Simulation summary

- monoclinic AlNbO4, -3% biaxial strain in the (001) plane: GGA-PBE atomic volume 11.6 A^3/atom
- ordered Sn0.0625Ge0.1875Si0.75 in R3m, rhombohedral: PET-MAD-S 1.6 (machine-learned potential) atomic volume 21.4 A^3/atom